Simulation summary

formula, space group, case, experimental value, functional, result
rock-salt barium polonide, -, -, -, "AMSET without the carriers' screening of phonons (r²SCAN's bands fitted to HSE06's, with spin-orbit coupling)", mobility of electrons at 300 K by AMSET 36 cm²/(V s); peak power factor with electrons at 300 K by AMSET 6.6 μW/(cm K²); Seebeck coefficient with 10¹⁹ electrons per cm³ at 300 K by AMSET -283 μV/K; peak figure of merit with electrons at 300 K for an assumed lattice 0.16; mobility of electrons at 300 K by AMSET along the second-best axis 36 cm²/(V s); rate at which polar phonons scatter electrons in the pure crystal at 300 K 139.8 per ps
calcite lutetium borate, R-3c, "temperature: 300, carriers: electrons, doping: 19", -, AMSET in r²SCAN, mobility of electrons at 300 K by AMSET 32 cm²/(V s); Seebeck coefficient with 10¹⁹ electrons per cm³ at 300 K by AMSET -172 μV/K; peak power factor with electrons at 300 K by AMSET 3.1 μW/(cm K²)
CdCu2O4, I4_1/a, -, -, "AMSET without the carriers' screening of phonons (r²SCAN's bands fitted to HSE06's, with spin-orbit coupling)", mobility of electrons at 300 K by AMSET 27 cm²/(V s); peak power factor with electrons at 300 K by AMSET 8.7 μW/(cm K²); Seebeck coefficient with 10¹⁹ electrons per cm³ at 300 K by AMSET -363 μV/K; peak figure of merit with electrons at 300 K for an assumed lattice 0.21; mobility of electrons at 300 K by AMSET along the second-best axis 36 cm²/(V s); rate at which polar phonons scatter electrons in the pure crystal at 300 K 41.6 per ps
antifluorite beryllium carbide, -, -, -, "AMSET without the carriers' screening of phonons (r²SCAN's bands fitted to HSE06's, with spin-orbit coupling)", mobility of electrons at 300 K by AMSET 2268 cm²/(V s); peak power factor with electrons at 300 K by AMSET 34.9 μW/(cm K²); Seebeck coefficient with 10¹⁹ electrons per cm³ at 300 K by AMSET -236 μV/K; peak figure of merit with electrons at 300 K for an assumed lattice 0.91; mobility of electrons at 300 K by AMSET along the second-best axis 2268 cm²/(V s); rate at which polar phonons scatter electrons in the pure crystal at 300 K 1.9 per ps
monoclinic perovskite bismuth scandate, -, -, -, "AMSET without the carriers' screening of phonons (r²SCAN's bands fitted to HSE06's, with spin-orbit coupling)", mobility of electrons at 300 K by AMSET 31 cm²/(V s); peak power factor with electrons at 300 K by AMSET 1.2 μW/(cm K²); Seebeck coefficient with 10¹⁹ electrons per cm³ at 300 K by AMSET -181 μV/K; peak figure of merit with electrons at 300 K for an assumed lattice 0.04; mobility of electrons at 300 K by AMSET along the second-best axis 27 cm²/(V s); rate at which polar phonons scatter electrons in the pure crystal at 300 K 92.4 per ps
chalcopyrite MgSnAs2, I-42d, -, -, "AMSET without the carriers' screening of phonons (r²SCAN's bands fitted to HSE06's, with spin-orbit coupling)", mobility of electrons at 300 K by AMSET 1656 cm²/(V s); peak power factor with electrons at 300 K by AMSET 6.1 μW/(cm K²); Seebeck coefficient with 10¹⁹ electrons per cm³ at 300 K by AMSET -76 μV/K; peak figure of merit with electrons at 300 K for an assumed lattice 0.16; mobility of electrons at 300 K by AMSET along the second-best axis 1581 cm²/(V s); rate at which polar phonons scatter electrons in the pure crystal at 300 K 9.6 per ps
AgGaTeS, Cc, -, -, "AMSET without the carriers' screening of phonons (r²SCAN's bands fitted to HSE06's, with spin-orbit coupling)", mobility of electrons at 300 K by AMSET 479 cm²/(V s); peak power factor with electrons at 300 K by AMSET 4.0 μW/(cm K²); Seebeck coefficient with 10¹⁹ electrons per cm³ at 300 K by AMSET -100 μV/K; peak figure of merit with electrons at 300 K for an assumed lattice 0.11; mobility of electrons at 300 K by AMSET along the second-best axis 468 cm²/(V s); rate at which polar phonons scatter electrons in the pure crystal at 300 K 21.3 per ps
LN-type zinc metastannate, -, "temperature: 300, bands: hse06, carriers: electrons, doping: 19", "ZnSnO3 (phase not stated): electron mobility 15 cm²/(V s) (film, 1e+20 carriers per cm³, Hall mobility, approximate value)", "AMSET (r²SCAN's bands fitted to HSE06's, without spin-orbit coupling)", mobility of electrons at 300 K by AMSET 192 cm²/(V s); mobility of electrons at 300 K by AMSET along the second-best axis 193 cm²/(V s); share of polar phonons in the pure crystal's scattering of electrons at 300 K 95 %; rate at which polar phonons scatter electrons in the pure crystal at 300 K 35.7 per ps; mobility with 10¹⁹ electrons per cm³ at 300 K by AMSET 175 cm²/(V s); conductivity with 10¹⁹ electrons per cm³ at 300 K by AMSET 281 S/cm
ordered ZnGeSb0.5As1.5, C2, -, -, "AMSET without the carriers' screening of phonons (r²SCAN's bands fitted to HSE06's, with spin-orbit coupling)", mobility of electrons at 300 K by AMSET 15059 cm²/(V s); Seebeck coefficient with 10¹⁹ electrons per cm³ at 300 K by AMSET -73 μV/K; mobility of electrons at 300 K by AMSET along the second-best axis 14652 cm²/(V s); rate at which polar phonons scatter electrons in the pure crystal at 300 K 1.7 per ps; share of polar phonons in the pure crystal's scattering of electrons at 300 K 89 %; conductivity with 10¹⁹ electrons per cm³ at 300 K by AMSET 2748 S/cm
Sc2PbTe4, C2/m, -, -, "AMSET without the carriers' screening of phonons (r²SCAN's bands fitted to HSE06's, with spin-orbit coupling)", mobility of electrons at 300 K by AMSET 76 cm²/(V s); peak power factor with electrons at 300 K by AMSET 11.5 μW/(cm K²); Seebeck coefficient with 10¹⁹ electrons per cm³ at 300 K by AMSET -256 μV/K; peak figure of merit with electrons at 300 K for an assumed lattice 0.23; mobility of electrons at 300 K by AMSET along the second-best axis 61 cm²/(V s); rate at which polar phonons scatter electrons in the pure crystal at 300 K 71.6 per ps
ordered Mg0.75Hg0.25Te, R3m, "temperature: 300, bands: hse06, carriers: electrons, doping: 19", -, "AMSET without the carriers' screening of phonons (r²SCAN's bands fitted to HSE06's, with spin-orbit coupling)", mobility of electrons at 300 K by AMSET 247 cm²/(V s); mobility of electrons at 300 K by AMSET along the second-best axis 312 cm²/(V s); share of polar phonons in the pure crystal's scattering of electrons at 300 K 97 %; rate at which polar phonons scatter electrons in the pure crystal at 300 K 48.3 per ps; mobility with 10¹⁹ electrons per cm³ at 300 K by AMSET 145 cm²/(V s); conductivity with 10¹⁹ electrons per cm³ at 300 K by AMSET 233 S/cm
CaB2C6, Fmm2, -, -, "AMSET without the carriers' screening of phonons (r²SCAN's bands fitted to HSE06's, with spin-orbit coupling)", mobility of electrons at 300 K by AMSET 335 cm²/(V s); peak power factor with electrons at 300 K by AMSET 12.3 μW/(cm K²); Seebeck coefficient with 10¹⁹ electrons per cm³ at 300 K by AMSET -212 μV/K; peak figure of merit with electrons at 300 K for an assumed lattice 0.29; mobility of electrons at 300 K by AMSET along the second-best axis 452 cm²/(V s); rate at which polar phonons scatter electrons in the pure crystal at 300 K 18.9 per ps
α-scandium oxyhydroxide, -, -, -, "AMSET without the carriers' screening of phonons (r²SCAN's bands fitted to HSE06's, with spin-orbit coupling)", mobility of electrons at 300 K by AMSET 11 cm²/(V s); peak power factor with electrons at 300 K by AMSET 9.9 μW/(cm K²); Seebeck coefficient with 10¹⁹ electrons per cm³ at 300 K by AMSET -473 μV/K; peak figure of merit with electrons at 300 K for an assumed lattice 0.26; mobility of electrons at 300 K by AMSET along the second-best axis 10 cm²/(V s); rate at which polar phonons scatter electrons in the pure crystal at 300 K 61.4 per ps
orthorhombic copper cadmium germanium sulfide, -, -, -, "AMSET without the carriers' screening of phonons (r²SCAN's bands fitted to HSE06's, with spin-orbit coupling)", mobility of electrons at 300 K by AMSET 405 cm²/(V s); peak power factor with electrons at 300 K by AMSET 4.2 μW/(cm K²); Seebeck coefficient with 10¹⁹ electrons per cm³ at 300 K by AMSET -119 μV/K; peak figure of merit with electrons at 300 K for an assumed lattice 0.11; mobility of electrons at 300 K by AMSET along the second-best axis 391 cm²/(V s); rate at which polar phonons scatter electrons in the pure crystal at 300 K 20.6 per ps
ordered ZnTe0.5Se0.5, P-4m2, "temperature: 300, bands: hse06, carriers: electrons, doping: 19", -, "AMSET (r²SCAN's bands fitted to HSE06's, with spin-orbit coupling)", mobility of electrons at 300 K by AMSET 481 cm²/(V s); mobility of electrons at 300 K by AMSET along the second-best axis 471 cm²/(V s); share of polar phonons in the pure crystal's scattering of electrons at 300 K 98 %; rate at which polar phonons scatter electrons in the pure crystal at 300 K 24.4 per ps; mobility with 10¹⁹ electrons per cm³ at 300 K by AMSET 399 cm²/(V s); conductivity with 10¹⁹ electrons per cm³ at 300 K by AMSET 639 S/cm
Sr4Cu2O7, P21/c, -, -, "AMSET without the carriers' screening of phonons (r²SCAN's bands fitted to HSE06's, with spin-orbit coupling)", mobility of electrons at 300 K by AMSET 4 cm²/(V s); peak power factor with electrons at 300 K by AMSET 2.4 μW/(cm K²); Seebeck coefficient with 10¹⁹ electrons per cm³ at 300 K by AMSET -431 μV/K; peak figure of merit with electrons at 300 K for an assumed lattice 0.07; mobility of electrons at 300 K by AMSET along the second-best axis 5 cm²/(V s); rate at which polar phonons scatter electrons in the pure crystal at 300 K 122.4 per ps
SbSiTe3, R-3, -, -, "AMSET without the carriers' screening of phonons (r²SCAN's bands fitted to HSE06's, with spin-orbit coupling)", mobility of electrons at 300 K by AMSET 438 cm²/(V s); peak power factor with electrons at 300 K by AMSET 4.4 μW/(cm K²); Seebeck coefficient with 10¹⁹ electrons per cm³ at 300 K by AMSET -105 μV/K; mobility of electrons at 300 K by AMSET along the second-best axis 606 cm²/(V s); rate at which polar phonons scatter electrons in the pure crystal at 300 K 25.5 per ps; share of polar phonons in the pure crystal's scattering of electrons at 300 K 95 %
Cu2CdGeSe3S, Cm, -, -, "AMSET without the carriers' screening of phonons (r²SCAN's bands fitted to HSE06's, with spin-orbit coupling)", mobility of electrons at 300 K by AMSET 951 cm²/(V s); peak power factor with electrons at 300 K by AMSET 6.2 μW/(cm K²); Seebeck coefficient with 10¹⁹ electrons per cm³ at 300 K by AMSET -86 μV/K; peak figure of merit with electrons at 300 K for an assumed lattice 0.16; mobility of electrons at 300 K by AMSET along the second-best axis 892 cm²/(V s); rate at which polar phonons scatter electrons in the pure crystal at 300 K 13.6 per ps
Cd2K3SbO6, C2/m, "temperature: 300, bands: hse06, carriers: electrons, doping: 19", -, "AMSET (r²SCAN's bands fitted to HSE06's, with spin-orbit coupling)", mobility of electrons at 300 K by AMSET 66 cm²/(V s); mobility of electrons at 300 K by AMSET along the second-best axis 72 cm²/(V s); share of polar phonons in the pure crystal's scattering of electrons at 300 K 98 %; rate at which polar phonons scatter electrons in the pure crystal at 300 K 75.1 per ps; mobility with 10¹⁹ electrons per cm³ at 300 K by AMSET 80 cm²/(V s); conductivity with 10¹⁹ electrons per cm³ at 300 K by AMSET 128 S/cm
Cd4GeSe6, Cc, -, -, "AMSET without the carriers' screening of phonons (r²SCAN's bands fitted to HSE06's, with spin-orbit coupling)", mobility of electrons at 300 K by AMSET 145 cm²/(V s); peak power factor with electrons at 300 K by AMSET 2.1 μW/(cm K²); Seebeck coefficient with 10¹⁹ electrons per cm³ at 300 K by AMSET -111 μV/K; peak figure of merit with electrons at 300 K for an assumed lattice 0.06; mobility of electrons at 300 K by AMSET along the second-best axis 137 cm²/(V s); rate at which polar phonons scatter electrons in the pure crystal at 300 K 66.2 per ps
ScY2N3, P-3m1, -, -, "AMSET without the carriers' screening of phonons (r²SCAN's bands fitted to HSE06's, with spin-orbit coupling)", mobility of electrons at 300 K by AMSET 546 cm²/(V s); peak power factor with electrons at 300 K by AMSET 20.9 μW/(cm K²); Seebeck coefficient with 10¹⁹ electrons per cm³ at 300 K by AMSET -188 μV/K; peak figure of merit with electrons at 300 K for an assumed lattice 0.56; mobility of electrons at 300 K by AMSET along the second-best axis 540 cm²/(V s); rate at which polar phonons scatter electrons in the pure crystal at 300 K 12.4 per ps
SrCa4O5, I4/m, "temperature: 300, carriers: electrons, doping: 19", -, AMSET in r²SCAN with spin-orbit coupling, mobility of electrons at 300 K by AMSET 50 cm²/(V s); Seebeck coefficient with 10¹⁹ electrons per cm³ at 300 K by AMSET -276 μV/K; peak power factor with electrons at 300 K by AMSET 19.7 μW/(cm K²)
AlCd2AgTe4, I-42m, "temperature: 300, bands: hse06, carriers: electrons, doping: 19", -, "AMSET (r²SCAN's bands fitted to HSE06's, without spin-orbit coupling)", mobility of electrons at 300 K by AMSET 457 cm²/(V s); mobility of electrons at 300 K by AMSET along the second-best axis 449 cm²/(V s); share of polar phonons in the pure crystal's scattering of electrons at 300 K 97 %; rate at which polar phonons scatter electrons in the pure crystal at 300 K 28.4 per ps; mobility with 10¹⁹ electrons per cm³ at 300 K by AMSET 455 cm²/(V s); conductivity with 10¹⁹ electrons per cm³ at 300 K by AMSET 729 S/cm
chalcopyrite zinc germanium phosphide, I-42d, -, -, "AMSET without the carriers' screening of phonons (r²SCAN's bands fitted to HSE06's, with spin-orbit coupling)", mobility of electrons at 300 K by AMSET 708 cm²/(V s); peak power factor with electrons at 300 K by AMSET 34.1 μW/(cm K²); Seebeck coefficient with 10¹⁹ electrons per cm³ at 300 K by AMSET -277 μV/K; peak figure of merit with electrons at 300 K for an assumed lattice 0.66; mobility of electrons at 300 K by AMSET along the second-best axis 564 cm²/(V s); rate at which polar phonons scatter electrons in the pure crystal at 300 K 6.3 per ps